Calculated properties

At the r2SCAN+U level, NiGeWO6 [P-421m] (remark: the magnetic order is undecided) shows a magnetic moment of 0.2 μB per atom.
According to r2SCAN+rVV10, Mg3O2(SeO3) [P2/c] has a magnetic moment of 0.0 μB per atom.
According to r2SCAN+U+rVV10, YCoTiI7 [P-1] (remark: the magnetic order is undecided) has a magnetic moment of 0.1 μB per atom.
According to optB86b-vdW, Ca4BiSbTe [I212121] has a magnetic moment of 0.0 μB per atom.